compound, space group, system, functional, result
triclinic Na6ZnZr3Si2O8(PO4)4, P1, -, G0W0 from r2SCAN, "computed excess of the least direct gap over the band gap by G0W0, before the exciton 0.03 eV"
monoclinic ZrSnO4, P2/c, -, HSE06, computed least direct gap 5.40 eV
rhombohedral BaHgO2, R-3m, -, "r2SCAN, of the electrons alone, at long wavelengths", refractive index 1.851; birefringence 0.271
orthorhombic Ta3Ru4Cu, Pmmm, (112) surface, r2SCAN, surface energy 2.55 J/m2